Computed values

Formula, Space group, Case, Theory, Remark, Result
amorphous In-Ga-Zn-O (In:Ga:Zn = 1:1:4), -, "O atom (bonded to 3 Zn at 1.88 to 1.91 Å), melt-quench model no. 2, without defects", r2SCAN, such values missed their lab check; a learned potential made the glass, quadrupole coupling C_Q of ¹⁷O 3.95 MHz; field-gradient asymmetry η 0.43
TiSi2, Fddd, "free-standing 1.7 nm thick (001) film, with a the shortest axis and c the longest, 8 atomic layers, with 5.1 O atoms/nm² adsorbed in an ordered layer on the top face, 300 K, current along [1-10]", RPBE on rescaled r2SCAN geometries, not checked against measurements, ballistic conductance per width (Fermi level shifted by -0.2 eV) 11.1 G₀/nm; ballistic conductance per width (Fermi level shifted by -0.1 eV) 10.3 G₀/nm; ballistic conductance per width (Fermi level shifted by +0.1 eV) 9.51 G₀/nm; ballistic conductance per width (Fermi level shifted by +0.2 eV) 9.59 G₀/nm
gas-phase reaction [Ag(OMe)]2 → 2 Ag(OMe), -, -, a collision-limit estimate on ωB97M(2)//PBE0-D3(BJ), not checked against measurements, log10 of an upper bound on the high-pressure rate constant in s⁻¹ (200 °C) -2.0; log10 of an upper bound on the high-pressure rate constant in s⁻¹ (300 °C) 1.5; log10 of an upper bound on the high-pressure rate constant in s⁻¹ (400 °C) 4.0
sapphire (aluminium oxide), -, Fe at the Al position, r2SCAN, -, "unpaired electrons (charge +2) 3; unpaired electrons (charge +1) 2; unpaired electrons (charge 0) 5; unpaired electrons (charge -1) 4; unpaired electrons (charge -2) 3; local moment on the Fe atom (charge +2, in its PAW sphere) 2.52 μB"
Y-doped rutile TiO₂ with 2 Y replacing Ti and 1 O vacancy per 8 formula units, -, "film orientation: (001), biaxial strain: 0%, configuration: lowest-energy found, space group: Imm2", PBEsol, not checked against measurements, strain energy relative to the stress-free cell 0.0 meV per formula unit; mean in-plane stress (positive if tensile) 0.0 GPa
gaseous Y(OMe)2, -, name: dimethoxoyttrium, binary-encounter-Bethe (BEB) theory on Hartree-Fock orbitals with an ωB97M-V threshold, not checked against measurements; Hartree-Fock's electronic state may differ from DFT's, peak total electron-impact ionization cross section 13.6 Å²; electron energy at the peak of the ionization cross section 74 eV
"monoclinic ZrO₂(1̄11), hydroxylated (4.5 bridging OH per nm²)", -, "reaction [C2H3O2]* + Zr(NMe2)4 → NMe2* + [C2H3O2]Zr(NMe2)3* (Zr(NMe2)4 = tetrakis(dimethylamido)zirconium) at a full inhibitor layer of acetic acid (bound by AcOH + OH* → C2H3O2* + H2O; 4.5 per nm²), less one molecule per cell,, 1.33 nm² supercell", ωB97M-V//r2SCAN+rVV10, not checked against measurements; in the adsorbed product the ligand only bridges to the surface, reaction energy (from the separated reactants to the adsorbed products) -0.93 eV
amorphous gallium-zinc oxide (1:1 Ga:Zn), -, "O atom (bonded to 1 Ga and 2 Zn; 3.38 Å from the defect) at an O vacancy holding one H (charge -1; as H on metal; the missing O was bonded to 2 Ga and 1 Zn; nearest metals Ga at 1.9 Å, Zn at 1.9 Å, Ga at 2.4 Å, Zn at 3.2 Å and Ga at 3.3 Å)", r2SCAN, "not checked against measurements; a learned potential made the glass; metals trap two of the electrons, and in HSE06 such forms are almost never as stable as charge +1; without the cell's charged background, about 0.2 eV higher per unit of positive charge; with the core hole its sign may differ", initial-state O 1s binding-energy shift (relative to its element's mean in the defect-free film) -0.22 eV; initial-state O 1s binding-energy shift (relative to the same atom without the defect) 0.05 eV
a-SiO₂ on a-InGaZnO₄, -, Zn atom (bonded to 4 O at 1.90 to 2.05 Å; 2.4 Å from the defect's centre; 3.8 Å into the amorphous InGaZnO4 from the interface) at interstitial H (charge +1; 6.0 Å into the amorphous InGaZnO4 from the interface) in a stack, r2SCAN ΔSCF on HSE06 geometries, atoms' shifts narrowly missed their lab check; one small model of the interface, core-level Zn 2p binding-energy shift (relative to the mean line inside the amorphous InGaZnO4 without the defect) 0.37 eV
amorphous In-Ga-Zn-O (In:Ga:Zn = 1:1:2), -, "Ga atom (bonded to 4 O at 1.81 to 1.91 Å), melt-quench model no. 1, without defects", HSE06 on r2SCAN geometries, such values missed their lab check; a learned potential made the glass, quadrupole coupling C_Q of ⁷¹Ga -18.2 MHz
a single Cr adatom on Ir(111), -, -, PBEsol, the same calculation in r2SCAN+rVV10 missed its lab check on metal adatoms, adsorption energy from the free atom (negative if bound) -3.849 eV
bare Mo(110) surface, -, "reaction Hthd → thd* + H* (by O-H scission; Hthd = 2,2,6,6-tetramethyl-3,5-heptanedione (enol)), 1.54 nm² supercell", RPBE//r2SCAN+rVV10, r2SCAN+rVV10 missed its lab check on barriers, activation barrier (from the adsorbed state) 0.58 eV; transition-state energy (relative to the separated reactants) 0.67 eV
"Pca2₁ Hf₀.₅Zr₀.₅O₂ with 6.25% Sc on cation sites, compensated by vacancies on 1.56% of O sites", -, "(111)-oriented film at +2% epitaxial strain, biaxial, one Hf₁₅Zr₁₅Sc₂O₆₃ special quasirandom structure, uniform switching through the Pbcm phase, oxygen ions passing through the cation planes", LDA, not checked against measurements, "switching barrier 161.2 meV per formula unit; energy of the reversed state relative to the start, with the dopants left in place -4.1 meV per formula unit; spontaneous polarization (half the charge switched along c) 69.3 μC/cm²"
"F-terminated Si(100)-(2×1), one F per dimer atom", -, "etch step (*Si)2(*SiF)SiF → the surface without it + SiF2(g) (SiF2 leaving, with its neighbour's F), 1.18 nm² surface cell", HSE06-D3(BJ)//r2SCAN+rVV10, r2SCAN+rVV10 missed its lab check on barriers; for the first to leave a perfect terrace; other bonds change too; the products lie above the transition state; the saddle covers only part of the step, "overall barrier (largest rise from any state to a later one, desorption included) 4.92 eV"
Na + Os system (two neutral atoms in free space), -, "lowest state identified, spin-unrestricted SCF", scalar-relativistic LDA, unlike r2SCAN's, net number of unpaired spins (0.6 Å apart) 1
InGaZnO₄ in the amorphous phase, -, "In atom (bonded to 5 O; 3.93 Å from the defect) at an O vacancy holding one H (charge -1; as H on metal; the missing O was bonded to 1 In and 2 Ga; nearest metals Ga at 1.5 Å, Zn at 1.6 Å, Zn at 2.3 Å, Ga at 2.5 Å and Ga at 3.0 Å)", r2SCAN, "such values missed their lab check, which had only other elements; a learned potential made the glass; metals trap two of the electrons, and in HSE06 such forms are almost never as stable as charge +1", quadrupole coupling C_Q of ¹¹⁵In 210 MHz; field-gradient asymmetry η 0.62
Ga1 K1, No. 62, r2SCAN-optimized geometry with lattice parameters b < c < a, r2SCAN + Boltzmann transport with a constant mean free path, "this method missed its lab check; the mean Hall coefficient's sign depends on the scattering that is assumed; may not be converged; the bands' parts of the mean Hall coefficient nearly cancel, so unequal scattering could change even its sign; so anisotropic that a polycrystal's value can lie far from the mean; numerically unsure, as it hardly conducts in one direction", ordinary weak-field Hall coefficient at 295 K (negative if electron-like) (field along a) 0.069 ×10⁻¹⁰ m³/C; ordinary weak-field Hall coefficient at 295 K (negative if electron-like) (field along b) -43.1 ×10⁻¹⁰ m³/C; ordinary weak-field Hall coefficient at 295 K (negative if electron-like) (field along c) 24.9 ×10⁻¹⁰ m³/C; ordinary weak-field Hall coefficient at 295 K (negative if electron-like) (averaged over directions) -6.06 ×10⁻¹⁰ m³/C
the gas-phase silylation Nb((CH3)3CN)(N(CH3)2)3 + Si2H6 → Nb((CH3)3CN)(N(CH3)2)2(SiH3) + SiH3N(CH3)2, -, -, r2SCAN-D4//ωB97X-D3(BJ), not checked against measurements, "activation enthalpy at 298 K (from separated reactants, singlet path) 48.7 kJ/mol"
HfF4(100) with one added HfF4 unit, -, "reaction Hf* + 4 F* + 2 PMe3(g) → HfF4(PMe3)2(g) at the added Hf atom (originally bonded to 6 F), 1.52 nm² cell", HSE06-D3(BJ)//r2SCAN+rVV10, not checked against measurements, overall reaction energy per atom removed -0.04 eV
gaseous SbEtCl2, -, name: dichloro(ethyl)antimony, ωB97M-V//ωB97X-D3(BJ), -, change in the cation's energy on relaxing from the neutral's geometry -0.37 eV
gaseous Pt(CO)2(CNMe), -, name: dicarbonyl(methyl isocyanide)platinum, B2GP-PLYP-D3(BJ)//ωB97X-D3(BJ), not checked against measurements, vertical ionization energy 8.41 eV; adiabatic ionization energy 7.58 eV; vertical electron affinity 0.39 eV; adiabatic electron affinity 0.81 eV; anion vertical detachment energy 1.31 eV
the reaction RhCl(PF3)2* + B* → Rh(PF3)2* + BCl* on Rh(211), -, -, harmonic transition-state theory on rev-vdW-DF2, "this method missed its lab check on barriers; the barrier may be far too high, as the path may not begin at the reactant's lowest pose; the path may not begin at the reactant's pose", "log10 of the backward rate constant in s⁻¹ (300 °C, per site at unit coverages) -0.5"
vanadium aluminium carbide (V₂AlC), No. 194, "vacancy-mediated Cu diffusion, on the Al sublattice, in a pair with one Al vacancy", PBEsol on r2SCAN geometries, the same calculation in r2SCAN missed its lab check, activation energy of diffusion at a fixed vacancy concentration 0.94 eV
"Al-terminated D023 Al3Zr(101) with a flat, clean surface", -, "cut with its top layer 0.49 Å above the next (Al) layer, termination variant 1, primitive surface cell", r2SCAN, -, relaxation of the top interlayer spacing (negative if it contracts) 17.3 %